Simulation summary

* CaLaSn4 (Cmcm): r2SCAN meta-GGA N(E$_F$) including spin-orbit coupling 0.52 per eV per atom
* RbTcBr5 (C2/c): r2SCAN+rVV10 m$_h$* normal to the bc plane 3.0 m_0, hole effective mass along the b axis 4.3 m_0, c-axis hole effective mass 19 m_0
* Au3ScO6 (P-1): r2SCAN shifted to the HSE06 gap calculated absorption onset energy minus bandgap 0.22 eV, direct absorption onset at α = 10 μm⁻¹ 4.28 eV, α$_{dir}$(589 nm) 0.00 per μm, theoretical maximum power conversion efficiency of a 0.5 μm thick solar cell from direct absorption 7.8 %
* Ba$_3$NiOs$_2$O$_9$ (P$\bar{3}$m1): HSE06 hybrid DFT calculated band gap E$_g$ 2.39 eV
* Ba$_3$CeV$_2$O$_9$ (C2): r2SCAN+U E above hull 70 meV per atom, density 6.28 g/cm³
* MgSn$_2$Bi (P2$_1$/m): r2SCAN+rVV10 average Bader volume per Mg atom 8.5 Å³, average Bader volume per Sn atom 28.4 Å³, average Bader volume per Bi atom 43.3 Å³
* TiAl3-type VPt$_3$: r2SCAN meta-GGA calculated band gap including spin-orbit coupling 0.00 eV
* Ag$_3$Au$_{13}$ (Amm2): r2SCAN meta-GGA Ag 4d PDOS per atom integrated over occupied states 9.9, band center ε_4d − E$_F$ of occupied Ag states -4.59 eV, Au 5d PDOS per atom integrated over occupied states 9.8, band center ε_5d − E$_F$ of occupied Au states -4.28 eV
* Al$_2$CTe (I$\bar{4}$2d): r2SCAN meta-GGA m$_e$* 0.31 m_0
* Ta$_3$V$_8$Al (P3m1): r2SCAN meta-GGA plasma energy 2.68 eV, RMS Fermi velocity 1.88 ×10⁵ m/s, ρλ 14.3 ×10⁻¹⁶ Ω m², minimum unscreened plasma frequency 1.52 eV, maximum Drude plasma frequency 3.11 eV, ρλ product along the best axis 11.0 ×10⁻¹⁶ Ω m²
* CuAu$_{14}$In (Amm2): r2SCAN meta-GGA E$_{form}$ -0.03 eV per atom
* NbS$_2$ (R$\bar{3}$m): r2SCAN+rVV10 average Bader volume per Nb atom 12.1 Å³, average Bader volume per S atom 25.9 Å³
* PbYIO$_6$ (P$\bar{3}$1c): r2SCAN meta-GGA E above hull 37 meV per atom, atomisation energy per atom 4.36 eV per atom, density 6.20 g/cm³, ΔE$_f$ with SOC -1.507 eV per atom
* Ag$_5$Sb (P$\bar{6}$2m): r2SCAN meta-GGA calculated band gap E$_g$ 0.00 eV
* Y$_2$Ni$_4$In$_3$ (Cmce): r2SCAN meta-GGA average Bader volume per Y atom 16.0 Å³, average Bader volume per Ni atom 16.7 Å³, average Bader volume per In atom 21.0 Å³
* Ba2Mg5In3 (P-4m2): r2SCAN meta-GGA lightness in the CIE L*a*b* color space 80, CIE a* 2, CIELAB b* (+ yellow, − blue) -3, CIELAB chroma 4
* Y$_3$RhIr$_2$ZnIn$_2$ (Amm2): r2SCAN meta-GGA E$_{form}$ -0.78 eV per atom
* LaCuAgIn (F-43m): r2SCAN meta-GGA elastic stiffness C11 112 GPa, elastic stiffness C12 57.0 GPa, elastic stiffness C44 13.7 GPa
* Ta$_2$IrS$_6$ (C2/m): r2SCAN+rVV10 N(E$_F$) including spin-orbit coupling 0.14 per eV per atom, E$_{coh}$ (SOC) 5.51 eV per atom
* Y3Rh4In (P4/mmm): r2SCAN meta-GGA wavelength of the reflectance dip 440 nm, minimum reflectance of the dip 37 %
* ordered Rh$_2$As$_{0.5}$P$_{0.5}$ (P4/mmm): r2SCAN meta-GGA optical dielectric constant (real part, 633 nm) 0.99, imaginary permittivity ε″ at 633 nm 16
* ZnNbF$_6$ (C2/m): r2SCAN meta-GGA m$_e$* 28.00 m_0
* Sc$_3$Pd$_3$Ge$_2$Si (P$\bar{6}$2m): r2SCAN meta-GGA Sc 3d PDOS per atom integrated over occupied states 1.8, band center ε_3d − E$_F$ of occupied Sc states -2.18 eV, Pd 4d PDOS per atom integrated over occupied states 9.2, band center ε_4d − E$_F$ of occupied Pd states -3.76 eV, Ge 4s PDOS per atom integrated over occupied states 1.4, band center ε_4s − E$_F$ of occupied Ge states -9.05 eV
* GdRhSi$_3$ (I4mm): r2SCAN meta-GGA calculated band gap E$_g$ 0.00 eV
* tetragonal RbLi₂SeCl (I4mm): r2SCAN+rVV10 conduction-band density-of-states effective mass 0.41 m_0, conduction band effective density of states N$_c$ at 300 K 6.6e+18 cm⁻³, energy separation between the two lowest conduction bands 1.46 eV, hole effective mass 1.8 m_0, valence band DOS mass 8.7 m_0, effective density of states in the valence band at 300 K 6.4e+20 cm⁻³
* Ni2FeTaO6 (R3): r2SCAN+U shifted to the HSE06 gap direct absorption onset at α = 1 μm⁻¹ 3.62 eV, calculated absorption onset energy minus bandgap 0.00 eV, direct absorption onset at α = 10 μm⁻¹ 3.77 eV, α$_{dir}$(589 nm) 0.00 per μm, theoretical maximum power conversion efficiency of a 0.5 μm thick solar cell from direct absorption 0.8 %
* GaCrF$_6$ (R$\bar{3}$): r2SCAN+U avg. Bader charge (Ga) 2.24 e, avg. Bader charge (Cr) 2.11 e, avg. Bader charge (F) -0.73 e
* CaRuGe$_2$ (P2$_1$/m): r2SCAN meta-GGA ε$_2$^inter(0.5 eV) 41, ε$_2$^inter(0.75 eV) 29, ε$_2$^inter(1 eV) 21, ε$_2$^inter(1.25 eV) 16, ε$_2$^inter(1.5 eV) 15, ε$_2$^inter(2 eV) 13
* C$_{18}$H$_{13}$BF$_2$N$_2$O$_3$ (P$\bar{1}$): r2SCAN+rVV10 electron effective mass along an axis tilted 5 degrees from [111] 11 m_0, electron effective mass along an axis tilted 13 degrees from [11$\bar{1}$] 20 m_0
* Cs$_2$RbIrCl$_6$ (Fm$\bar{3}$m): r2SCAN+rVV10 energy separation between the two highest valence bands 0.00 eV
* Fe$_5$Zn$_4$ (I4/mmm): r2SCAN meta-GGA optical dielectric constant (real part, 633 nm) -8.2, imaginary permittivity ε″ at 633 nm 16
* BaAsF$_5$ (P$\bar{1}$): r2SCAN meta-GGA elastic stiffness C44 15.9 GPa, elastic stiffness C55 16.3 GPa, elastic stiffness C66 20.5 GPa, elastic stiffness C14 0.9 GPa, elastic stiffness C15 -5.6 GPa, elastic stiffness C16 0.3 GPa